Formula & System & Functional & Remark & Activation free energy at 25 °C (largest rise from the reactants or any earlier minimum) [kJ/mol] \\
\hline
the aqueous cleavage of the Si-Si bond of SiH3-SiH3 (a cluster model of silicon) by HF2⁻ & 6 further explicit waters, etchant at 1 mol/L, an alternative to the lowest path found, associative path & ωB97M-V/C-PCM//B3LYP-D4 & this method missed its lab check & 105.8 \\
wet-chemical scission of the organosilicate low-k model compound Si(OH)₂F–CH₃ at its Si–C bond by two molecules of HF in aqueous medium & 3 extra explicit water molecules, etchant 1 M with components pre-complexed, second non-lowest alternative, associative route & r2SCAN-D4/SMD//B3LYP-D4 & this method missed its lab check & 137.5 \\